Q: What does binary-encounter-Bethe (BEB) theory on G0W0 levels//ωB97X-D3(BJ) give for gaseous GeCl2(NMe3) (name: dichloro(trimethylamine)germanium) (remark: not checked against measurements)?
A: The E(σ_max) for electron-impact ionization is 68 eV.

Q: What does HSE06 hybrid DFT give for the Se–vacancy complex (Se_P–v_P) in zinc-blende gallium phosphide (F-43m) (in the lowest form on its migration path) (remark: a rival form or path lies close; not checked against measurements)?
A: The ΔV_rel (q = -2, EF = EV) is -0.7 Å³ and the V_rel (q = -2, EF = CBM) is 5.7 Å³.

Q: What does r2SCAN meta-GGA give for near-interfacial V_O defect containing 2 added H atoms, a-Al2O3 on a-SiO2 (1.7 Å into the amorphous SiO2 from interface 1) (remark: one site in one model; shallow levels aren't counted; the passivant doesn't stay bonded at the defect; includes a wider rearrangement of the stack)?
A: The lowest-formation-energy charge state with the Fermi level at the valence band edge of amorphous Al2O3 is 4 e and the q(EF = E_CBM), a-Al2O3 is 0.00 e.

Task: estimate the HSE06 hybrid DFT result for interstitial H in amorphous In-Sn-Zn oxide (In:Sn:Zn = 4:1:1) (mean over 5 sites with 2 In + 1 Zn around the hydroxyl's O) (remark: a learned potential made the glass; not checked against measurements).
Answer: smallest single-jump barrier for the proton to move to another O, charge +1 0.51 eV

Q: What does HSE06 hybrid DFT give for Y on Hf's site next to interstitial Cu in monoclinic HfO2 (P21/c) (charge -1, spin 1/2, about C1 symmetry, nucleus: Hf with 7 O at 2.08 to 2.27 Å and 1 Cu at 2.70 Å, 2.7 Å from the atom with the most spin) (remark: hardly checked against measurements for such a metal; this charge is never the stable one; the orbital term is left out, and may be large; the isotropic part lacks core polarization)?
A: The isotropic component of the ¹⁷⁷Hf hyperfine tensor is -1.13 MHz and the ¹⁷⁷Hf anisotropic hyperfine parameter b (A∥ = a + 2b) is 4.25 MHz.

Task: estimate the DFT-LDA result for Zn-doped wurtzite BeO with Zn on 16.7% of cation sites (stress-free, one quasi-random Be40Zn8O48 cell, uniform polarization reversal through the layered hexagonal structure).
Answer: Ps along c (ΔP/2) 118.1 μC/cm²

Task: estimate the transition-state theory on rev-vdW-DF2 with r²SCAN+rVV10's prefactor result for a single In atom adsorbed on clean ZrN(100) (remark: the same calculation in r2SCAN+rVV10 missed its lab check on barriers; the program warned about an electronic state).
Answer: site-to-site jump frequency per path along the easiest direction at 25 °C 5300 s⁻¹, site-to-site jump frequency per path along the easiest direction at 100 °C 290000 s⁻¹, site-to-site jump frequency per path along the easiest direction at 250 °C 2.7e+07 s⁻¹ and site-to-site jump frequency per path along the easiest direction at 400 °C 3.3e+08 s⁻¹

Task: estimate the LAK ΔSCF on r²SCAN geometries result for a Ga atom (with a share of the trapped electrons; neighbours O at 1.87, 1.88 and 1.92 Å; nearest metal Ga at 2.39 Å; 1.69 Å from the defect) at an O vacancy (charge 0; the missing O was bonded to 2 Ga and 1 Zn; nearest metals Ga at 1.7 Å, Ga at 1.7 Å, Zn at 2.8 Å, Ga at 3.2 Å and Ga at 3.3 Å) in amorphous In-Ga-Zn oxide (In:Ga:Zn = 1:3:2) (remark: not checked against measurements; a learned potential made the glass).
Answer: Ga 2p core-level binding energy shift relative to the Ga average in the defect-free film -0.18 eV

Task: estimate the r²SCAN+rVV10 result for the etch step (*O)3Si(OH) + HF(g) + NH3(g) → (*O)3SiF + H2O(g) + NH3(g) (HF replacing OH, with NH3 as the proton's relay) on α-cristobalite SiO2(101) with 4.9 ≡Si-OH per nm² (one OH per surface Si bearing it) (1.63 nm² cell).
Answer: reaction ZPE change, ΔZPE_rxn (separated products minus separated reactants) 0.01 eV

Task: estimate the r²SCAN+rVV10 result for La on Mg's site in Mg3CdTe4 (P-43m) (an ordered alloy) (remark: this charge state isn't settled).
Answer: dNN(La–Te) at q = 0 3.20 angstrom, magnitude of the La displacement from its lattice site for defect charge 0 0.04 angstrom, dNN(La–Te) at q = -1 3.12 angstrom and magnitude of the La displacement from its lattice site for defect charge -1 0.25 angstrom

Q: What does HSE06 hybrid DFT give for the Au_Si–H complex near the Si(001)/SiO2 interface (3.6 Å into the Si from interface 1) (remark: one site in one model)?
A: The total spin magnetization in charge state +1 is 1 μ_B and the maximum Hirshfeld spin moment on a single atom (Si), charge state +1 is 0.23 μ_B.

Q: What does r2SCAN meta-GGA give for a Si vacancy near the interface of SiO2 on the polar faces of 4H-SiC (model 4) (6.4 Å into the 4H-SiC from interface 2, the C face, (000-1), of 4H-SiC against SiO2, at a site bonded to 4 C, Fermi level at the VBM of 4H-SiC, against Si) (remark: one site in one model; the defect moves or rebonds away from this site; not checked against measurements)?
A: The ΔEf, charge state +2 is 4.85 eV and the ΔEf, charge state +1 is 5.72 eV.

Q: What does optB88-vdW//rev-vdW-DF2 give for NH2NH on N(CH3)2-precovered Mo(110) (2.7 N(CH3)2/nm²) (1.12 nm² cell) (remark: the same calculation in rev-vdW-DF2 missed its lab check on clean surfaces)?
A: The ΔE_form (ref. NH3(g) and H2(g)) is -0.19 eV and the ΔE_ads relative to the clean surface (positive = weaker adsorption) is 0.21 eV.

Task: estimate the HSE06 hybrid DFT result for an O vacancy with added H near the interface of amorphous SiO2 on β-Ga2O3(-201) (1.0 Å into the β-Ga2O3 from interface 1) (remark: one site in one model; a metastable level; the passivant doesn't stay bonded at the defect; the defect moves or rebonds away from this site; a nearby site is lower; a lower state of another sort isn't counted; includes a wider rearrangement of the stack; its depth differs with its charge; this method missed its lab check).
Answer: (+3/+2) charge transition level above the VBM of β-Ga2O3 2.71 eV

Q: What does PBEsol on r²SCAN geometries give for Na migration by the vacancy mechanism in IrO2 (P42/mnm) (on Ir's site, paired with a vacancy of Ir) (remark: not checked against measurements; a structure wasn't relaxed in its final electronic state; a saddle isn't fully relaxed; activation energies built on it missed their lab check)?
A: The migration energy along [1-10] is 3.94 eV, the upper bound on Em for in-plane migration in (1-10) is 4.34 eV, the upper bound on the 3D migration barrier is 4.82 eV and the E_saddle,max (solute hops) − E_min (solute–vacancy pair) is 1.49 eV.

Task: estimate the harmonic transition-state theory on RPBE//rev-vdW-DF2 result for the conversion of adsorbed CpRh(cod) plus adsorbed O into adsorbed CpRh(cyclo[CCH2CH2CHCHCH2CH2CH]) plus adsorbed OH on rhodium (100) (cod: 1,5-cyclooctadiene) (remark: an adsorbate's ring lies on the surface, and has nearly left its metal).
Answer: log10 of the reverse rate coefficient in s⁻¹ per surface site at 300 °C, for unit coverages of the reacting species -8.0